The (112̄0) surface plane of barium cyanamide (R3̄c) (terminated by 2 N, with Ba₂C₂ beneath, from the bulk band edges) was studied in HSE, where its ionization potential equals 4.82 eV. Within r2SCAN+U, the (010) surface of ScMoO4 (Pbcn) (ending in 2 O over Mo, from the bulk band edges) is found to have an ionization potential of 5.34 eV. Within r²SCAN, the (010) surface plane of modified spinel magnesium orthosilicate (terminated by a half layer of Mg, with O beneath, from the bulk band edges) is found to have an ionization potential of 5.88 eV. The (10-14) surface of molysite (FeCl3) (R-3) (ending in FeCl2 over Cl, from the bulk band edges) was studied in HSE, where its ionization potential equals 9.05 eV. The (121) surface of LuAlO3 (Imma) (ending in 2 O over O, from the bulk band edges) was studied in r²SCAN, where its ionization potential equals 7.13 eV. Within r²SCAN, the (100) surface of B2AsP (P-4m2) (ending in BAs over BP, from the bulk band edges) is found to have an ionization potential of 5.35 eV. Within HSE, the (001) surface plane of AgMg₂AlTe₄ (I4̄2m) (terminated by a half layer of Mg, with 2 Te beneath, from the bulk band edges) is found to have an ionization potential of 6.83 eV. Within r2SCAN+rVV10, the (001) surface of Ag2Ga2Te3S (C2) (ending in Te over Ga, from the bulk band edges) is found to have an ionization potential of 5.38 eV. The (011) surface plane of Ti₃SnO₈ (Immm) (terminated by 2 O, with TiSn beneath, from the bulk band edges) was studied in r²SCAN, where its ionization potential equals 7.90 eV. The (0001) surface plane of hexacelsian (barium aluminosilicate) (P3̄) (terminated by a half layer of Ba, with 3 O beneath, from the bulk band edges) was studied in HSE, where its ionization potential equals 6.29 eV. The (100) surface of FeSi2 (Cmce) (ending in Fe over 4 Si, from the bulk band edges) was studied in HSE, where its ionization potential equals 4.69 eV. In the lab, FeSi2 (β, Cmce) shows an ionisation energy of 4.71 eV (n-type film, epitaxial on Si(111), photoelectron threshold). The (101) surface plane of anti-Ruddlesden-Popper Ca₄P₂O (Ca-terminated, with P beneath, from the bulk band edges) was studied in HSE, where its ionization potential equals 3.21 eV. Within HSE, the (110) surface plane of Rb₄Zr₆CCl₁₈ (C2/m) (Rb-terminated, with Cl and Cl beneath, from the bulk band edges) is found to have an ionization potential of 4.80 eV. Within r2SCAN+rVV10, the (100) surface plane of CaLa₂Se₄ (I4̄2d) (terminated by a half layer of Se, with La, 2 Se and 2 La beneath, from the bulk band edges) is found to have an ionization potential of 5.02 eV. The (112) surface plane of SrBiS₂F (P4/nmm) (terminated by S (out of SrS), with Bi, a half layer of F, S, Sr (out of SrS) and SrS beneath, from the bulk band edges) was studied in HSE, where its ionization potential equals 5.40 eV. The (01-12) surface of ZnCoF6 (R-3) (ending in F over 2 F, from the bulk band edges) was studied in HSE, where its ionization potential equals 11.32 eV.